HSE06 ΔSCF on r2SCAN+rVV10 geometries run on (101)-oriented α-cristobalite SiO2 with a single-silanol surface concentration of 4.9 × 10¹⁴ cm⁻², C atom (in C8H23HfN4; bonded to 2 H, N and C; one of 2 alike) of the adsorbed product of the step O-Hf(NEtMe)3* + Me2NNH2 → O-Hf(NEtMe)2(NHNMe2)* + HNEtMe (earlier: Hf(NEtMe)4 binds at O-H and loses NEtMe as HNEtMe), coverage 0.61 per nm² (remark: its lab check passed, but had no case like this; the product may have lower forms) finished: C 1s binding energy (referenced to the vacuum level of the adsorbate-free surface, calibrated to one measured line) = 290.55 eV
PBEsol ΔSCF on r2SCAN+rVV10 geometries run on bare Ru(0001), C atom (in CH3; bonded to 3 H, and to 3 Ru of the surface) of reacted SiMe3(NHSiMe3) (split into C5H16NSi2 (on Ru) and CH3 (on Ru)), coverage 0.99 per nm² (remark: its lab check passed, but had no case like this; other products may be lower) finished: C 1s BE (vs. EF, one-point calibration to experiment) = 284.65 eV